First-principles data

crystal; space group; case; functional; remark; result
CaLa2Ir; R-3m; -; GGA-PBEsol; -; "unit-cell edge length a 4.136 Å; lattice constant c 29.02 Å; density ρ 5.911 g cm⁻³; mean nearest-neighbor separation 3.144 Å; shortest interatomic distance 2.830 Å"
Hf2SnSe5Te; Cm; sheet, 2 layers; rVV10; doubtful; WF 5.7 eV
Sr2Ca2SiGe3N4; Pm; -; GGA-PBEsol; -; "nearest-neighbor distance averaged over Ge atoms 1.843 Å; nearest-neighbor distance averaged over Si atoms 1.701 Å"
Sr4N2BrI; R-3m; neutral Sr interstitial, 32-atom simulation cell; B1WC; -; "calculated width of the largest electronic gap close to EF 1.752 eV; calculated energy gap between occupied and unoccupied states 0.000 eV; total spin magnetic moment of the cell 2 Bohr magnetons; max. atomic spin moment ms 0.246 Bohr magnetons"
PdPt3Ni4Sn8; I4mm; -; r²SCAN; -; density of electronic states g(E) within roughly 0.4 eV on either side of the Fermi level 0.361 states/eV per atom
Hf4AlC3; P6_3/mmc; N substituting for C (site 1 of 2), 16.7% N substitution; r²SCAN; -; density of electronic states g(E) within roughly 0.4 eV on either side of the Fermi level 0.264 states/eV per atom
Co3Se4; C2/m; -; r²SCAN+SOC; -; magnetic moment 0.3 Bohr magnetons per atom
Al2B4N5As; R3; neutral B interstitial, relative to the pure elements, supercell of 48 atoms; TM; doubtful: it includes the strain energy of another functional's geometry; defect formation energy 2.3 eV
1T-NbS2; -; Mg substituting for Nb, 25% Mg substitution; rMGGAC; -; density of electronic states g(E) within roughly 0.4 eV on either side of the Fermi level 0.286 states/eV per atom
Pd3NiS8; R-3m; -; PBEsol+DMFT; -; "largest long-lived d-shell local moment in the paramagnetic state 0.047 Bohr magnetons; largest instantaneous d-shell magnetic moment 1.106 Bohr magnetons"
MgPtTe; F-43m; neutral Mg vacancy, 24-atom cell; mTASK; -; density of electronic states g(E) within roughly 0.4 eV on either side of the Fermi level 0.152 states/eV per atom
NaTi7Al4N4; Pm; dopants close together; HISS; doubtful: it includes the strain energy of another functional's geometry; pair binding energy (negative = bound) 0.048 eV
HfTiSi; -; film with its surfaces parallel to the (101) planes, with a thickness of about 10 Å, orientation given in the ordered crystal's own axes; LDA; -; WF 2.7 eV
Ba4ZnCdAs2Sb2; Cm; -; r²SCAN; -; median optical excitation energy 3.182 eV
Mg4NbPd5; P4/mmm; neutral Nb vacancy, 40-atom cell; r²SCAN; -; "average nearest-neighbor outward relaxation at the defect site -0.093 Å; maximum host-atom displacement 0.186 Å"
HfZr4C5; C2/m; neutral C vacancy (site 1 of 3), 30-atom cell, from the pure elements; r²SCAN; -; defect formation energy 1.1 eV